Compound & System & Method & Remark & Result \\
\hline
amorphous SiO$_{2}$ with 4.1 OH per 100 Å² of surface & reaction [C2H2O2]H* + RuO4 → [C2H2O2]ORuO2(OH)* at a full inhibitor layer of acetic acid (bound by AcOH + OH* → C2H3O2* + H2O; 3.4 per nm²), less one molecule per cell,, supercell area of 1.45 nm² & HSE06-D3(BJ)//r2SCAN+rVV10 & not checked against measurements; one patch of a glass that a learned potential made; the slab has a lower form & energy of the adsorbed products relative to the separated reactants -1.88 eV \\
SiBrI$_{3}$(a) → SiBrI$_{2}$(a) + I(a) on the Si-terminated (10$\bar{1}$2) face of NbSi$_{2}$ & - & RPBE//rev-vdW-DF2 & not checked against measurements & energy of reaction with all species adsorbed separately -1.35 eV \\
Cu(111) (clean surface) & reaction SiMe3(NEt2) → SiMe3* + NEt2* (SiMe3(NEt2) = (diethylamino)trimethylsilane), supercell area of 0.88 nm² & RPBE//r2SCAN+rVV10 & not checked against measurements & reaction energy to the adsorbed products relative to the separated reactants (annealed surface) 1.86 eV \\
hydroxylated bixbyite In$_{2}$O$_{3}$(111) surface with a bridging OH density of 3.4 nm⁻² & reaction O-H* + O-GaMe2* → (O)2GaMe* + CH4 (later ligand exchange; following O-H* + GaMe3 → O-GaMe2* + CH4; the grafted Ga is bonded to one O and one OH of the surface), surface supercell of 1.78 nm² & HSE06-D3(BJ)//r2SCAN+rVV10 & not checked against measurements & E$_{rxn}$ to the isolated products, best site sampled 0.78 eV \\
bare TiN(100) & reaction MoOCl4 → MoOCl3* + Cl* at a full inhibitor layer of butanethiol (bound by BuSH → C4H9S* + ½ H2; 5.6 per nm²), less one molecule per cell,, 1.78 nm² cell & rev-vdW-DF2//r2SCAN+rVV10 & not checked against measurements; other bonds change too; the inhibitors move aside, over an unknown barrier; the reference layer relaxed to a lower form & energy of the adsorbed products relative to the separated reactants -1.42 eV \\
MoOCl$_{4}$* → MoCl$_{4}$* + O* on Mo(110) & - & rev-vdW-DF2 & this method puts whole depositions too far uphill & energy of reaction with all species adsorbed separately -1.16 eV \\
the reaction SiH3OCH(CH2N(CH3)2)(CH3)* → dmap* + SiH3* on Ni(111) & dmap: 1-dimethylamino-2-propoxide & optB88-vdW//rev-vdW-DF2 & not checked against measurements & energy of reaction with all species adsorbed separately -1.39 eV \\
reaction cyclo[CH2CH2CH2CH2CH]* → cyclo[CH2CH2CH2CHCH]* + H* on Si-terminated C49-TiSi2(021) (axes a < c < b) & - & optB88-vdW//rev-vdW-DF2 & not checked against measurements & energy of reaction with all species adsorbed separately 0.20 eV \\
conversion of the ring species cyclo[C(O)CCHCH$_{2}$CCHCHCH$_{2}$]* to cyclo[CCCH$_{2}$CHCHCCH$_{2}$CH]* with release of O* onto Rh(211) & - & rev-vdW-DF2 & not checked against measurements & energy of reaction with all species adsorbed separately -0.10 eV \\
H/Si(111) at a coverage of one H on every top-layer Si atom & etch step (*Si)GeH(OH)2 → *Si(OH) + GeH(OH)(g) (GeH(OH) leaving), in-plane cell area of 1.15 nm² & HSE06-D3(BJ)//r2SCAN+rVV10 & r2SCAN+rVV10 missed its lab check on desorption & reaction energy to separated products 1.31 eV \\
reaction of adsorbed Al(CH$_{3}$)$_{2}$ClI with adsorbed Cu to form adsorbed Al(CH$_{3}$)ClI and adsorbed Cu(CH$_{3}$) on the Al-terminated (001) surface of θ-phase CuAl$_{2}$ & - & rev-vdW-DF2 & this method puts whole depositions too far uphill; the surface itself rearranges & energy of reaction with all species adsorbed separately -0.13 eV \\
reaction Sc(cyclo[CCHCHCHCH])* → Sc* + cyclo[CCHCHCHCH]* on Al/Sc-terminated Al3Sc(111) precovered with 10.3 N per nm² & A = 1.16 nm² & optB88-vdW//rev-vdW-DF2 & this method puts whole depositions too far uphill; the surface itself rearranges; the layer rearranges into a higher form than its reference, and a lower one may exist; may include a further rebuilding of the surface & energy of reaction with all species adsorbed separately -0.12 eV \\
SiCl$_{3}$ transfer from adsorbed cyclo[CH(SiCl$_{3}$)CHCHCHCH] to the Si-terminated PtSi(011) surface (indexed with b < a < c) to leave adsorbed Cp & - & RPBE//rev-vdW-DF2 & not checked against measurements & energy of reaction with all species adsorbed separately 0.05 eV \\
CHCHO* dissociation into HCO* and CH* on Ru(10$\bar{1}$1) & - & RPBE//rev-vdW-DF2 & not checked against measurements & energy of reaction with all species adsorbed separately -0.81 eV \\
AlN(0001) surface (3/4 ML NH$_{2}$ + 1/4 ML NH$_{3}$ atop Al) bearing N-MoF$_{5}$* formed from N-H* and MoF$_{6}$ with release of HF & reaction MoF5* + H2 → MoHF4* + HF, supercell area of 1.00 nm² & rev-vdW-DF2//r2SCAN+rVV10 & not checked against measurements; the polar slab has an unscreened field; the precursor's own reaction is doubtful; the reference surface relaxed to a lower form & overall energy change of reaction from isolated reactants to isolated products 1.02 eV \\
Si-rich a-SiN:H with 13 at.% H (Si$_{52}$N$_{56}$H$_{16}$ model) & reaction Si-N + H2 → Si-H + H-N of one molecule with one Si-N bond, search over bonds of this kind, lowest result & PBE0-D3(BJ) on r2SCAN+rVV10 geometries & the same calculation in r2SCAN+rVV10 missed its lab check on reaction energies; the glass is a bond-switching model & reaction energy ΔE referenced to the isolated molecule and the bare glass, negative if favorable -0.95 eV \\
CH$_{3}$OH* + F* -> CH$_{3}$O* + HF* on Ir (211) & - & optB88-vdW//rev-vdW-DF2 & not checked against measurements & energy of reaction with all species adsorbed separately 0.09 eV \\
amorphous MoO$_{3}$, OH coverage 4.1 nm⁻² (native MoOx model) & reaction O-H* + hexyne → O-(hexyne·H)* (hexyne = 3-hexyne), supercell area of 1.46 nm² & optB88-vdW//r2SCAN+rVV10 & not checked against measurements; a structure isn't fully relaxed; one patch of a glass that a learned potential made & reaction energy to the adsorbed products relative to the separated reactants (annealed surface) -1.90 eV \\
bridged organosilica glass (SiCOH) with 25% CH$_{2}$ and 75% O bridges (simulated as Si$_{32}$C$_{16}$O$_{48}$H$_{32}$) & reaction Si-C + H2O → Si-OH + H-C of one molecule with one Si-C bond, one site picked for a low-lying TS, d(Si–C) = 1.84 Å, attacked Si bound to 2 O + 2 C, leaving C to 2 H + 2 Si, ∠Si–C–X = 105°, 113°, 122° & r2SCAN+rVV10 & this method missed its lab check on reaction energies; the glass is a bond-switching model & reaction energy ΔE referenced to the isolated molecule and the bare glass, negative if favorable -0.64 eV \\
amorphous TiO$_{2}$ with 4.1 OH per 100 Å² of surface & reaction O-H* + Hf(NMe2)4 → O-Hf(NMe2)3* + HNMe2 (Hf(NMe2)4 = tetrakis(dimethylamido)hafnium) at a full inhibitor layer of aniline (bound by aniline + OH* → C6H6N* + H2O; 2.7 per nm²), less one molecule per cell,, supercell area of 1.46 nm² & rev-vdW-DF2//r2SCAN+rVV10 & not checked against measurements; one patch of a glass that a learned potential made & energy of the adsorbed products relative to the separated reactants -2.81 eV \\
the reaction SiClI2* → SiI2* + Cl* on Co/Si-terminated CoSi2(110) & - & RPBE//rev-vdW-DF2 & not checked against measurements; an adsorbate has partly split & energy of reaction with all species adsorbed separately 0.12 eV \\
native oxide of tungsten, modeled as amorphous WO$_{3}$ with 4.1 OH per nm² & reaction HfCpCl3 → Hf(C5H5)Cl2* + Cl* (HfCpCl3 = trichloro(cyclopentadienyl)hafnium), supercell area of 1.46 nm² & HSE06-D3(BJ)//r2SCAN+rVV10 & not checked against measurements; one patch of a glass that a learned potential made & energy of the adsorbed products relative to the separated reactants -0.12 eV \\
reaction RhCl(CO)$_{2}$* → RhCl(CO)* + CO* on Si-terminated MnP-type RhSi(011) (axes b < a < c) & - & rev-vdW-DF2 & this method puts whole depositions too far uphill & energy of reaction with all species adsorbed separately 0.12 eV \\
hydroxylated monoclinic ZrO2(-111), with 4.5 bridging OH per nm² & reaction O-H* + Ru(tmm)(CO)3 → O-Ru(CO)3(tmm·H)* (Ru(tmm)(CO)3 = tricarbonyl(trimethylenemethane)ruthenium) at a full inhibitor layer of 3-hexyne (bound by hexyne + H* → C6H11*; 3.0 per nm²), 1.33 nm² cell & HSE06-D3(BJ)//r2SCAN+rVV10 & not checked against measurements & energy of the adsorbed products relative to the separated reactants 2.56 eV \\